Crystal & Symmetry & System & Functional & Remark & Highest zone-center phonon frequency [cm⁻¹] \\
\hline
Ga$_2$AlScN$_4$ & R3m, No. 160 & -0.8% biaxial strain in the (0001) plane & GGA-PBE & without LO-TO splitting & 700 \\
YLu & Pm-3m, No. 221 & - & SevenNet-l3i5 (machine-learned potential) & without LO-TO splitting & 103 \\